Simulation summary

PBEsol run on a-SiO2 terminated by OH at an areal density of 4.1 nm⁻², band of the N-C stretch of CH2 bonded to C and N (mixed with the N-C stretch of CH3 bonded to N; one mode per cell) at the reacting site before the step O-H* + (O)2Hf(NEtMe)2* → (O)3Hf(NEtMe)* + HNEtMe (earlier: Hf(NEtMe)4 binds at O-H and loses NEtMe as HNEtMe, then the grafted group loses NEtMe as HNEtMe to another O-H), 1.5 nm² cell (remark: such values missed their lab check in r2SCAN+rVV10; one small patch, and a learned potential made the glass) finished: harmonic vibrational frequency = 1155 cm^-1